Calculated properties

Task: estimate the r2SCAN+rVV10 result for C6H24B2CrN2 [C2/c].
Answer: calculated E_g^dir 2.44 eV

Task: estimate the HSE result for ZnCoRhO4 [Imma].
Answer: calculated E_g^dir 2.53 eV and calculated fundamental gap including spin–orbit effects 2.52 eV

Task: estimate the HSE result for ferrous pyrophosphate (Fe2P2O7) [C2/m].
Answer: calculated E_g^dir 3.78 eV

Q: What does HSE give for Li2VF5 [C2/c]?
A: The calculated E_g^dir is 3.74 eV.

Q: What does r2SCAN+U give for Ba2PbNpO6 [C2/m]?
A: The calculated E_g^dir is 2.17 eV and the calculated fundamental gap including spin–orbit effects is 1.75 eV.

Task: estimate the HSE result for SrAuF6 [P-1].
Answer: calculated E_g^dir 2.61 eV and calculated fundamental gap including spin–orbit effects 2.52 eV

Q: What does HSE give for Cs2KAuF6 [Fm-3m]?
A: The calculated E_g^dir is 3.09 eV and the calculated fundamental gap including spin–orbit effects is 3.00 eV.

Q: What does r2SCAN+U give for MnAlGeO5 [Pnnm]?
A: The calculated E_g^dir is 2.34 eV.

Task: estimate the HSE result for C10H14MgN4O8 [P-1].
Answer: calculated E_g^dir 4.79 eV and calculated fundamental gap including spin–orbit effects 4.77 eV

Q: What does HSE give for TlAg2InBr6 [R3]?
A: The calculated E_g^dir is 2.91 eV, the calculated fundamental gap including spin–orbit effects is 2.65 eV and the calculated minimum vertical band gap in the presence of SOC is 2.86 eV.

Q: What does HSE give for Yb3Os2O10 [C2/m]?
A: The calculated E_g^dir is 1.01 eV.

Task: estimate the HSE result for Ag2AlSbSe4 [P1].
Answer: calculated E_g^dir 1.72 eV, calculated fundamental gap including spin–orbit effects 1.31 eV and calculated minimum vertical band gap in the presence of SOC 1.61 eV

Task: estimate the HSE result for C18H28N2O2 [P-1].
Answer: calculated E_g^dir 4.42 eV and calculated fundamental gap including spin–orbit effects 4.24 eV

Q: What does r2SCAN+rVV10 give for C8H8OS2 [P-1]?
A: The calculated E_g^dir is 2.25 eV.

Task: estimate the HSE result for Tl3ScU2Se6 [C2/m].
Answer: calculated E_g^dir 1.37 eV

Task: estimate the HSE result for Cu2CdSn3S8 [R-3m].
Answer: calculated E_g^dir 1.69 eV, calculated fundamental gap including spin–orbit effects 1.53 eV and calculated minimum vertical band gap in the presence of SOC 1.68 eV